Task: estimate the r2SCAN+rVV10 result for one H2 molecule in GeO$_{2}$ glass (at one cell's lowest site, centred 2.91 Å from the nearest atom of the undisturbed glass, closest contact H to O 2.69 Å, at rest) (remark: a learned potential made the glass).
Answer: highest harmonic vibrational wavenumber of the guest in the rigid glass 4340 cm-1, 2nd largest harmonic wavenumber of the guest species with the host immobilized 400 cm-1, 3rd highest harmonic frequency of the guest (host atoms fixed) 260 cm-1, 4th highest harmonic frequency of the guest (host atoms fixed) 200 cm-1 and 5th highest harmonic frequency of the guest (host atoms fixed) 150 cm-1

Q: What does ωB97M-V//ωB97X-D3(BJ) give for the gas-phase dissociative electron attachment e⁻ + MgCp(iPr) → Mg(iPr) + Cp⁻ (remark: not checked against measurements)?
A: The thermochemical onset at 0 K is 1.81 eV.

Q: What does optB88-vdW//rev-vdW-DF2 give for a SiCl$_{4}$ surface species on the mixed Co–Si termination of CoSi(100) with cyclopentadienyl (Cp) preadsorbed at an areal density of 1.9 nm⁻² (1.56 nm² cell) (remark: the same calculation in rev-vdW-DF2 missed its lab check on clean surfaces; the clean surface's cell may differ in width)?
A: The change in E$_{ads}$ with respect to the pristine surface (positive = less strongly bound) is -0.12 eV.

Q: What does r²SCAN give for a gadolinium-on-tantalum substitution in anosovite-type tantalum(V) nitride (on the 4c site with 6 N neighbours at a mean 2.08 Å)?
A: The N$_{unpaired}$ (excluding 4f, q = +2) is 0.0 and the N$_{unpaired}$ (excluding 4f, q = +1) is 1.

Q: What does HSE give for the complex formed by a scandium-on-aluminum substitution and a zirconium-on-aluminum substitution in wurtzite aluminum nitride (space group P6$_{3}$mc) (charge -1, spin 1, about Cs symmetry, nucleus: Al with 4 N at 1.80 to 1.91 Å, 3.2 Å from the atom with the most spin, mean of 2 alike)?
A: The ²⁷Al C$_{Q}$ is -4.50 MHz, the EFG asymmetry parameter η is 0.83, the local spin population from Voronoi analysis is 0.013 electrons, the local s-channel spin population (PAW-sphere projection) is 0.002 electrons, the p contribution to the site's PAW-sphere spin magnetisation is 0.004 electrons and the integrated d spin density inside the atomic PAW sphere is 0.002 electrons.

Task: estimate the r²SCAN result for an arsenic monovacancy in zinc-blende aluminum arsenide (space group F$\bar{4}$3m) (net spin 1 μB at charge +2 and 0 μB at charge +1) (remark: one charge is never the lowest (negative U)).
Answer: mass-weighted displacement ΔQ between charge states +2 and +1 4.24 amu^½ Å and maximum atomic displacement between charge states +2 and +1 0.35 Å

Task: estimate the RPBE result for Re segregated at the Σ3 (111)[1$\bar{1}$0] symmetric tilt grain boundary in fcc Cu (one solute atom per 0.66 nm²) (remark: the same calculation in r2SCAN missed its lab check).
Answer: minimum segregation energy over all sites, relative to a substitutional site in bulk Cu (negative if bound) -0.01 eV

Task: estimate the r²SCAN result for the complex formed by a silicon-on-hafnium substitution and an oxygen monovacancy in HfZrO$_{4}$ (HZO) (space group Pc) (on the O site with 2 Hf + 1 Zr neighbours at a mean 2.11 Å, net spin 0 μB at charge +2 and 1 μB at charge +1) (remark: one charge is never the lowest (negative U); such values missed their lab check).
Answer: reorganisation energy λ for q = +2, starting at the q = +1 equilibrium geometry 1.17 eV, Huang–Rhys factor on the q = +2 potential energy surface, starting from the q = +1 structure 39, effective phonon energy at charge +2, +2/+1 configuration coordinate 25 meV and effective phonon energy at charge +1, +2/+1 configuration coordinate 25 meV

Task: estimate the r2SCAN+rVV10 result for the band of the O-H stretch of weakly hydrogen-bonded OH bonded to Si (the higher in wavenumber of 2 such; one mode per cell) at the reacting site before the step Hf-O-H* + TiCl4 → Hf-O-TiCl3* + HCl (earlier: HfCl4 binds at O-H and loses Cl as HCl, then H2O replaces the grafted group's Cl with OH, releasing HCl (three times)) on α-cristobalite SiO2(101) with 4.9 single silanols per nm² (1.6 nm² cell) (remark: such values missed their lab check in r2SCAN+rVV10; rough for a hydrogen-bonded group).
Answer: Morse estimate of the anharmonic vibrational wave number 3586 cm-1

Q: What does r2SCAN+rVV10 give for initially bare 4H-SiC(11$\bar{2}$0) after adsorption of 7.5 I per nm² (1.07 nm² cell) (remark: from a provisional projection)?
A: The average ICOHP of the I-Si bonds for added I coordinated to 1 Si is -4.05 eV and the mean ICOBI per I–Si bond, added I with 1 Si neighbors is 0.72.

Task: estimate the HSE result for C_O with added H near the a-HfO$_{2}$/a-In$_{3}$GaZn$_{2}$O$_{8}$ interface (0.5 Å into the amorphous In3GaZn2O8 from interface 1) (remark: one site in one model; the passivant doesn't stay bonded at the defect; the defect moves or rebonds away from this site).
Answer: total spin magnetic moment (q = +7) 0.00 μ_B

Task: estimate the harmonic transition-state theory on r2SCAN+rVV10//rev-vdW-DF2 result for Mo(C$_{6}$H$_{6}$)* + O* ⟶ Mo* + cyclo[CH(O)CHCHCHCHCH]* over Mo(110) (remark: the same calculation in rev-vdW-DF2 missed its lab check on barriers; an adsorbate's ring lies on the surface, and has nearly left its metal; only an estimate, as no saddle converged).
Answer: lg(k$_{f}$/s⁻¹) at 200 °C, site-normalised, unit coverages -9.1, lg(k$_{f}$/s⁻¹) at 300 °C, site-normalised, unit coverages -5.3 and lg(k$_{f}$/s⁻¹) at 400 °C, site-normalised, unit coverages -2.6